Simulation summary

Calculations on an orthorhombic ZrGeO4(0 1 0) slab [Cmmm] (d_slab = 10.1 Å) with DFT (r2SCAN) yield a surface energy of 1.4 J/m².
Experimentally, SiC (F-43m) has a formation enthalpy of -62.7 kJ/mol, or -0.325 eV/atom (3C, 298 K). With WC, we obtain for 3C-SiC [F-43m] (remark: doubtful: it includes the strain energy of another functional's geometry) a formation energy of -0.3 eV atom⁻¹.
Calculations on a cubic Pd(1 1 1) slab [Fm-3m] (d_slab = 11.2 Å) with DFT-PBEsol yield a mean distance to the closest neighbouring atom of 2.734 Å, a slab thickness between the outermost nuclei of 8.934 Å and a shortest nearest-neighbor distance of 2.730 Å.
With PBE+D3(BJ), we obtain for a sheet of TiSn3S7Se [Cm] (2 layers) an electron affinity (EA) of 5.9 eV.
With DFT-PBEsol, we obtain for a monoclinic Sc3In2N5(1 0 0) slab [C2/m] (d_slab = 14.0 Å) an electron affinity (EA) of 3.6 eV.
With DFT-PBEsol, we obtain for a neutral C vacancy (V_{C}) in hexagonal Re2C [P63/mmc] (supercell size: 24 atoms) a near-Fermi-level density of states (DOS, window half-width ≈ 0.4 eV) of 0.377 states/eV per atom.
Calculations on VCrTe3 [R-3] with PET-OMat-S (machine-learned potential) (remark: doubtful: the cell and its end members may not have kept one structure) yield an excess enthalpy over a mechanical mixture of R-3 V2Te3 and R-3 Cr2Te3 of 0.659 meV atom⁻¹.
Calculations on a substitutional P dopant (P_{C}) in orthorhombic C [Fmmm] (sublattice concentration 1/48) with rVV10 (remark: doubtful: the cells may differ in a second way, such as a distortion that only some of them made, so their differences needn't come from the stated change) yield a unit cell dimension c of 6.918 Å and a change in cell volume per atom of 3.863 %.
With DFT-PBEsol, we obtain for monoclinic Mg2Zn3O5 [Cm] an average distance from Zn to its 4 nearest neighbors of 1.979 Å.
In the lab, SnSe2 (P-3m1) shows a formation enthalpy of -124.7 kJ/mol, or -0.4308 eV/atom (298 K). Calculations on cubic SnSe2 [Fd-3m] with SevenNet-0 (machine-learned potential) yield a formation energy of -0.4 eV atom⁻¹.
With RPBE, we obtain for orthorhombic Ti2TaNbO8 [Immm] (remark: doubtful) an average volume per atom of 12 Å3/atom.
With DFT (r2SCAN), we obtain for the (110) surface of zinc-blende CdS [F-43m] (8.2 Å film) a mean distance to the closest neighbouring atom of 2.488 Å, a slab thickness between the outermost nuclei of 6.585 Å and a shortest nearest-neighbor distance of 2.472 Å.